Simulation summary

| Formula | System | Theory | Remark | Minimum interatomic separation R_min in a collision at 1 eV [Å] | Minimum interatomic separation R_min in a collision at 3 eV [Å] | Minimum interatomic separation R_min in a collision at 10 eV [Å] | Minimum interatomic separation R_min in a collision at 30 eV [Å] | Minimum interatomic separation R_min in a collision at 100 eV [Å] |
|---|---|---|---|---|---|---|---|---|
| an isolated pair of neutral V and Tl atoms | lowest electronic state found, head-on collision, by centre-of-mass energy | scalar-relativistic LDA | not checked against measurements; lacks spin-orbit coupling, which matters here | 1.990 | 1.883 | 1.676 | 1.428 | 1.136 |